Computed values

We ran r²SCAN+rVV10 on Ta₃N₅(001) grown on cubic LaAlO₃(110) and found that its interfacial work of separation is 1.58 J/m2, its shortest interatomic distance across the interface is 2.03 Å and its interface dipole is 0.488 eV.